Simulation summary

[DFT-r2SCAN] Zr5In4 intermetallic [I4/mmm]: bulk modulus = 100 GPa
[DFT-r2SCAN] gold hafnium zirconium nitride Au2Hf3Zr4N6 [R-3m]: density = 11.33 g/cm³, energy above competing phases = 105 meV/atom, cohesive energy = 6.76 eV/atom, states at Fermi level = 0.38 per eV per atom